perovskite KCoF3 (space group Pm-3m) by r²SCAN+D4 (remark: in its own antiferromagnetic order) -> net spin moment 0.00 μB/atom
K3Cr2P3S12 (space group P21/c) by optB86b-vdW (remark: it relaxed far from the starting structure; in its own antiferromagnetic order) -> net spin moment 0.00 μB/atom
β-pyrochlore Os2CsO6 by vdW-DF2 -> net spin moment 0.00 μB/atom
half-Heusler MnPtSn (space group F-43m) by vdW-DF2 -> net spin moment 1.27 μB/atom; vs measured: saturation moment per atom = 1.17 μB (C1b)